At the r²SCAN level, an In atom (bonded to 6 O; 3.10 Å from the defect) at interstitial H (charge +1; as a hydroxyl; nearest metals Zn at 2.5 Å, Zn at 2.5 Å, In at 2.6 Å, In at 2.8 Å and In at 3.1 Å) in InGaZnO4 in the amorphous state (remark: such values missed their lab check, which had only other elements; a learned potential made the glass; includes a lasting rearrangement of the glass) shows a quadrupole coupling C_Q of ¹¹⁵In of -91 MHz and a field-gradient asymmetry η of 0.46.
According to r2SCAN with semicore states, an In atom (bonded to 5 O at 2.07 to 2.25 Å) in amorphous mixed oxide of indium, gallium and zinc in the atomic proportions 4:1:1 (defect-free quenched configuration #1) (remark: such values missed their lab check, which had only other elements; a learned potential made the glass) has a quadrupole coupling C_Q of ¹¹⁵In of -232 MHz.
At the LAK on r2SCAN geometries level, an In atom (bonded to 6 O at 2.11 to 2.32 Å) in amorphous In-Ga-Zn oxide (In:Ga:Zn = 1:1:2) (defect-free, quenched sample 4) (remark: such values missed their lab check, which had only other elements; a learned potential made the glass) shows a quadrupole coupling C_Q of ¹¹⁵In of 169 MHz.
According to r²SCAN, an In atom (bonded to 6 O at 2.07 to 2.52 Å) in amorphous In-Ga-O with In:Ga = 3:1 (defect-free quenched configuration #2) (remark: such values missed their lab check, which had only other elements; a learned potential made the glass; the sign means little, as η is near 1) has a quadrupole coupling C_Q of ¹¹⁵In of -287 MHz and a field-gradient asymmetry η of 0.97.
At the HSE06 on r2SCAN geometries level, an In atom (bonded to 6 O; 3.53 Å from the defect) at an O vacancy (charge +2; the missing O was bonded to 3 In; nearest metals In at 1.9 Å, In at 2.2 Å, In at 2.6 Å, In at 3.5 Å and In at 3.7 Å) in amorphous In-Ga-Zn oxide (In:Ga:Zn = 10:1:1) (remark: such values missed their lab check, which had only other elements; a learned potential made the glass; the structure isn't a minimum in HSE06; includes a lasting rearrangement of the glass) shows a quadrupole coupling C_Q of ¹¹⁵In of -217 MHz.
According to HSE06 on r2SCAN geometries, an In atom (bonded to 5 O; 3.91 Å from the defect) at an O vacancy (charge 0; the missing O was bonded to 3 Ga; nearest metals Ga at 1.6 Å, Ga at 1.8 Å, Ga at 2.4 Å, Zn at 2.7 Å and Ga at 3.5 Å) in amorphous mixed oxide of indium, gallium and zinc in the atomic proportions 1:2:1 (remark: such values missed their lab check, which had only other elements; a learned potential made the glass) has a quadrupole coupling C_Q of ¹¹⁵In of 122 MHz.
At the LAK on r2SCAN geometries level, an In atom (bonded to 5 O; 3.35 Å from the defect) at an O vacancy (charge 0; the missing O was bonded to 4 Zn; nearest metals Zn at 1.5 Å, Zn at 1.8 Å, Zn at 2.0 Å, Zn at 2.4 Å and Zn at 3.2 Å) in amorphous In-Zn-O with In:Zn = 1:5 (remark: such values missed their lab check, which had only other elements; a learned potential made the glass) shows a quadrupole coupling C_Q of ¹¹⁵In of 125 MHz.
According to r²SCAN, an In atom (bonded to 5 O; 3.11 Å from the defect) at interstitial H (charge -1; as H on metal; nearest metals Ga at 1.6 Å, In at 2.7 Å, Zn at 2.8 Å, In at 3.1 Å and Ga at 3.5 Å) in amorphous mixed oxide of indium, gallium and zinc in the atomic proportions 2:2:1 (remark: such values missed their lab check, which had only other elements; a learned potential made the glass; usually not the lowest form at this charge; includes a lasting rearrangement of the glass) has a quadrupole coupling C_Q of ¹¹⁵In of 160 MHz and a field-gradient asymmetry η of 0.75.